1. ordered AlP0.5As0.5 [#160], neutral V_As, under +1.2% of biaxial strain in the (0001) plane ({111} on the underlying cubic axes), 52-atom cell: PBEsol0 (remark: doubtful) computed widest DOS gap near the Fermi level EF 1.494 eV, computed energy separation between the highest filled and lowest empty states 1.494 eV
2. In2Al2P3As [Pmm2]: DFT (PBE) computed widest DOS gap near the Fermi level EF 1.240 eV, computed energy separation between the highest filled and lowest empty states 1.240 eV
3. In1 Na1 S2 [#166]: HSE06@PBE computed widest DOS gap near the Fermi level EF 2.779 eV, computed energy separation between the highest filled and lowest empty states 2.779 eV; vs expt.: band gap = 2.3 eV
4. N8 Si3 Zr3 [#146]: PBE0@PBE computed widest DOS gap near the Fermi level EF 4.553 eV, computed energy separation between the highest filled and lowest empty states 4.553 eV
5. Sb2 Se2 Te1 [#160], neutral V_Sb (next to 6 Se), 35-atom cell: r²SCAN+rVV10 computed widest DOS gap near the Fermi level EF 0.496 eV, computed energy separation between the highest filled and lowest empty states 0.000 eV
6. As1 Cl2 P1 Sn2 [#6], S_As, 25% S: r²SCAN+D3(BJ) computed widest DOS gap near the Fermi level EF 1.608 eV, computed energy separation between the highest filled and lowest empty states 0.000 eV
7. Al1 In2 Sb3 [#119]: DFT (PBE) computed widest DOS gap near the Fermi level EF 0.268 eV, computed energy separation between the highest filled and lowest empty states 0.268 eV
8. tausonite (SrTiO3): HSEsol computed widest DOS gap near the Fermi level EF 3.264 eV, computed energy separation between the highest filled and lowest empty states 3.264 eV; vs expt.: band gap = 3.2 eV (cubic perovskite)
9. 21R-SiC [R3m], B substituting for C (site 1 of 7), 4.76% B: RPBE computed widest DOS gap near the Fermi level EF 1.265 eV, computed energy separation between the highest filled and lowest empty states 0.000 eV; vs expt.: undoped SiC (21R, R3m): band gap = 2.86 eV (4.2 K, indirect, exciton gap (exciton binding energy not added))
10. cristobalite-type BPO4 [#82]: PBE0@PBE computed widest DOS gap near the Fermi level EF 10.33 eV, computed energy separation between the highest filled and lowest empty states 10.33 eV
11. LiNbO3-type MgSiO3: r2SCAN meta-GGA computed widest DOS gap near the Fermi level EF 6.438 eV, computed energy separation between the highest filled and lowest empty states 6.438 eV; vs expt.: MgSiO3 (enstatite, Pbca): band gap = 8.8 eV (300 K, normal-incidence specular reflectance)
12. willemite-II Si3N4, neutral V_N, 28-atom cell: DFT-LDA computed widest DOS gap near the Fermi level EF 1.870 eV, computed energy separation between the highest filled and lowest empty states 0.000 eV; vs expt.: undoped Si3N4 (amorphous): band gap = 5.0 eV (stoichiometric)